r2SCAN predicts that non-crystalline Ge20S80 (remark: a learned potential made the glass) has a static dielectric constant ε0 of 5.47.
r2SCAN predicts that non-crystalline 73.9Ta2O5-26.1GeO2 (mol%) (remark: a learned potential made the glass) has a static dielectric constant ε0 of 16.2.
r2SCAN predicts that non-crystalline 48.1In2O3-51.9SnO2 (mol%) (remark: a learned potential made the glass) has a static dielectric constant ε0 of 15.1.
r2SCAN gives non-crystalline 75HfO2-25SiO2 (mol%) (remark: a learned potential made the glass) a static dielectric constant ε0 of 13.8.